DFT results

Compound & Case & Functional & Remark & Optical (vertical) transition level ε$_{opt}$(0→-1) with respect to the valence band maximum of amorphous HfO$_{2}$ [eV] & Energy gained by relaxing the defect in charge state -1 from the geometry of charge state 0 [eV] & Configuration-coordinate difference ΔQ between the 0 and -1 charge states [amu^½ Å] \\
\hline
interstitial oxygen near the interface between amorphous HfO$_{2}$ and the underlying amorphous Al$_{2}$O$_{3}$ & amorphous Al$_{2}$O$_{3}$ layer, 0.9 Å away from interface 2, bonded to 2 oxygen when the charge is +2, and to 2 aluminum and 2 hafnium when it is -2 & DFT-HSE06 & one site in one model; a metastable level; includes a wider rearrangement of the stack; the defect moves or rebonds away from this site; not converged with the cell's size; this method missed its lab check; includes rebonding & 5.60 & 3.68 & 5.2 \\